Calculated properties

When Ta_Sc in B1 scandium monosulfide (1 out of 16) is calculated with r²SCAN+SOC, the substitution energy E_sub is 3.75 eV.
We ran DFT-PBEsol on Hf_Zr (next to 3 C and 3 N) in C1 N2 Ti1 Zr2 in P3m1, #156 (1 out of 8) and found that its substitution energy E_sub is -0.11 eV.
When Cd_Mg in La4 Mg3 in Cmmm, #65 (1 out of 12) is calculated with SevenNet-0 (machine-learned potential) (remark: doubtful: it relaxed to a cell whose proportions differ from the given one's by over 8%), the substitution energy E_sub is -0.38 eV.
We ran DFT (LDA) on Mo_V (site 1 of 9) in Te8 V9 in P1, #1 (1 out of 18) (remark: doubtful: it includes the strain energy of another functional's geometry) and found that its substitution energy E_sub is 0.43 eV.
We ran DFT-HSE06 on Cd_Mg (site 2 of 2) in Mg5 O8 Zn3 in I4/mmm, #139 (1 out of 10) and found that its substitution energy E_sub is 4.30 eV.
We ran r²SCAN+rVV10 on Si_Al (site 2 of 2) in Al2 As3 Ga2 Sb1 in P3m1, #156 (1 out of 8) and found that its substitution energy E_sub is 1.94 eV.
We ran DFT-r2SCAN on Ga_Co in Co2 Si2 Zr1 in I4/mmm, #139 (1 out of 10) and found that its substitution energy E_sub is 1.63 eV.
When Te substituting for Se in Y5SnSe4 in I4/m (1 in 12) is calculated with DFT-PBEsol, the substitution energy E_sub is 0.99 eV.
When Ba substituting for Cs in Cs2Ge3Te5 in C2/m (1 in 6) is calculated with DFT-PBEsol, the substitution energy E_sub is -1.24 eV.
When Sn_Al in Al1 Cu1 Ni1 Zn1 in P4mm, #99 (1 out of 8) is calculated with DFT-HSE06 (remark: doubtful: it includes the strain energy of another functional's geometry), the substitution energy E_sub is 1.30 eV.
When In_Zn in As1 Fr1 Zn1 in P-6m2, #187 (1 out of 12) is calculated with PET-MAD-S 1.6 (machine-learned potential), the substitution energy E_sub is 0.21 eV.
We ran DFT (LDA) on Zn_Al in Al1 Ni2 O4 in I4_1/amd, #141 (1 out of 4) (remark: doubtful: it includes the strain energy of another functional's geometry) and found that its substitution energy E_sub is 3.44 eV.
We ran WC on Zn_Cu in Ca1 Cu2 O4 in Pmna, #53 (1 out of 8) (remark: doubtful: it includes the strain energy of another functional's geometry) and found that its substitution energy E_sub is -0.54 eV.
We ran r²SCAN+D3(BJ)-ATM on Se substituting for As (4-fold site) in Ba3PAs in Cmmm (1 in 6) (remark: doubtful) and found that its substitution energy E_sub is -1.17 eV.
When Bi substituting for Se (6-fold site) in BaCu4Se3 in Cmcm (1 in 12) is calculated with PET-OMAD-S (machine-learned potential), the substitution energy E_sub is 1.55 eV.
We ran DFT (LDA) on S_Se in α-germanium monoselenide (1 out of 16) (remark: doubtful: it relaxed to a cell whose proportions differ from the given one's by over 8%) and found that its substitution energy E_sub is -0.29 eV.
We ran r²SCAN+SOC on N_Ge (site 2 of 5) in Ge5 Si1 in P2_1, #4 (1 out of 20) (remark: doubtful: it includes the strain energy of another functional's geometry) and found that its substitution energy E_sub is 1.50 eV.
We ran DFT-r2SCAN on Se_Te in Cu2 S2 Si1 Te2 Zn1 in C2, #5 (1 out of 8) and found that its substitution energy E_sub is -0.54 eV.
When Sn_Pb in Bi1 F1 O2 Pb1 in P2_1/m, #11 (1 out of 6) is calculated with SevenNet-0 (machine-learned potential), the substitution energy E_sub is -0.33 eV.
We ran MS0 on Co_Fe in iron monoboride in Cmcm, #63 (1 out of 12) (remark: doubtful: it includes the strain energy of another functional's geometry) and found that its substitution energy E_sub is 0.07 eV.
We ran DFT-r2SCAN on Si_Ga (site 2 of 2) in Al2 As5 Ga3 in I-4m2, #119 (1 out of 9) and found that its substitution energy E_sub is 1.91 eV.
When Ca_Sr in Bi2 O4 Sr1 in C2/m, #12 (1 out of 4) is calculated with vdW-DF2 (remark: doubtful: it includes the strain energy of another functional's geometry), the substitution energy E_sub is 0.21 eV.
We ran DFT-r2SCAN on Sb_Se (site 1 of 5) in Cd3 Mg2 Se5 in Cm, #8 (1 out of 15) and found that its substitution energy E_sub is 2.80 eV.
When Nb_V (site 1 of 2) in Cr5 V3 in Cmmm, #65 (1 out of 12) is calculated with DFT-r2SCAN, the substitution energy E_sub is 0.70 eV.